DFT results

gaseous ZrCl3(hfac)⁺, doublet, cation of: trichloro(hexafluoroacetylacetonato)zirconium by ωB97X-D3(BJ) => largest Cl–Zr–O bond angle 137 degrees, θ(O–Zr–O) 80 degrees